Computed values

Task: estimate the DFT (r2SCAN) result for tetragonal MgIrIn (P4₂/mmc).
Answer: quadrupole coupling size (Ir) 429 MHz and highest NQR line (Ir) 215 MHz

Task: estimate the DFT (r2SCAN) result for Rb4OsO4 (I4/m).
Answer: quadrupole coupling size (Os) 622 MHz and highest NQR line (Os) 311 MHz

Task: estimate the DFT (r2SCAN) result for hexagonal Mg₃AuAl₃Si₂ (P-62m).
Answer: quadrupole coupling size (Au) 30.7 MHz and highest NQR line (Au) 15.4 MHz

Task: estimate the DFT (r2SCAN) result for tetragonal Sc₅Ni₂Au (I4/mcm).
Answer: quadrupole coupling size (Au) 87.0 MHz and highest NQR line (Au) 43.5 MHz